DFT results

| compound | space group | case | observed | functional | result |
|---|---|---|---|---|---|
| V5RbSe8 | C2/m, monoclinic | u: 3.9, double counting: fixed, bands: pbesol, kelvin: 600 | - | PBEsol+DMFT at 600 K with U = 3.9 eV and a fixed double counting, paramagnetic | DMFT gap in the paramagnetic phase 0.0 eV; maximum persistent local moment μ_loc (one Cartesian component, paramagnetic DMFT) 1.77 μ_B; largest equal-time local moment ⟨m_z²⟩^(1/2) from dynamical mean-field theory (DMFT) 2.373 μ_B |
| Pd7Ni3 | C2/m, monoclinic | u: 4.0, double counting: fixed, bands: pbesol, kelvin: 600 | - | PBEsol+DMFT at 600 K with U = 4 eV and a fixed double counting, paramagnetic | DMFT gap in the paramagnetic phase 0.0 eV; DMFT mass enhancement 1/Z 1.54; γ per formula unit (DMFT) 109.9 mJ/(mol K²); maximum persistent local moment μ_loc (one Cartesian component, paramagnetic DMFT) 0.56 μ_B; largest equal-time local moment ⟨m_z²⟩^(1/2) from dynamical mean-field theory (DMFT) 1.13 μ_B |
| Co15Mn2Th2 | R-3m, rhombohedral | double counting: fixed, bands: r2scan, kelvin: 300 | - | r2SCAN+DMFT at 300 K with a fixed double counting, paramagnetic | DMFT gap in the paramagnetic phase 0.0 eV; maximum persistent local moment μ_loc (one Cartesian component, paramagnetic DMFT) 3.02 μ_B; largest equal-time local moment ⟨m_z²⟩^(1/2) from dynamical mean-field theory (DMFT) 3.34 μ_B |
| Ni6SiB | P4/mmm, tetragonal | - | - | r2SCAN+DMFT at 600 K with a fixed double counting, paramagnetic | DMFT gap in the paramagnetic phase 0.0 eV; DMFT mass enhancement 1/Z 1.47; largest equal-time local moment ⟨m_z²⟩^(1/2) from dynamical mean-field theory (DMFT) 1.03 μ_B; maximum persistent local moment μ_loc (one Cartesian component, paramagnetic DMFT) 0.20 μ_B |
| Al5Co4Fe | P4/mmm, tetragonal | - | - | PBEsol+DMFT at 600 K with a fixed double counting, paramagnetic | DMFT gap in the paramagnetic phase 0.0 eV; DMFT mass enhancement 1/Z 1.74; γ per formula unit (DMFT) 17.2 mJ/(mol K²); largest equal-time local moment ⟨m_z²⟩^(1/2) from dynamical mean-field theory (DMFT) 1.79 μ_B; DMFT local moment m_loc on long timescales 0.78 μ_B |
| alpha-dicobalt silicide | - | double counting: fixed, bands: pbesol, kelvin: 600 | Co2Si (Pnma): band gap = 0 eV (metallic, no gap) | PBEsol+DMFT at 600 K with a fixed double counting, paramagnetic | DMFT gap in the paramagnetic phase 0.0 eV; DMFT mass enhancement 1/Z 1.58; γ per formula unit (DMFT) 14.4 mJ/(mol K²); maximum persistent local moment μ_loc (one Cartesian component, paramagnetic DMFT) 0.29 μ_B; largest equal-time local moment ⟨m_z²⟩^(1/2) from dynamical mean-field theory (DMFT) 1.41 μ_B |
| Ga4ZnMn5 | P4/mmm, tetragonal | - | - | r2SCAN+DMFT at 600 K with a fixed double counting, paramagnetic | DMFT gap in the paramagnetic phase 0.0 eV; largest equal-time local moment ⟨m_z²⟩^(1/2) from dynamical mean-field theory (DMFT) 3.24 μ_B; maximum persistent local moment μ_loc (one Cartesian component, paramagnetic DMFT) 2.96 μ_B |
| Ga4Ni3Sr3 | C2/m, monoclinic | double counting: fixed, bands: r2scan, kelvin: 600 | - | r2SCAN+DMFT at 600 K with a fixed double counting, paramagnetic | DMFT gap in the paramagnetic phase 0.0 eV; DMFT mass enhancement 1/Z 1.15; γ per formula unit (DMFT) 16.4 mJ/(mol K²); maximum persistent local moment μ_loc (one Cartesian component, paramagnetic DMFT) 0.07 μ_B; largest equal-time local moment ⟨m_z²⟩^(1/2) from dynamical mean-field theory (DMFT) 0.95 μ_B |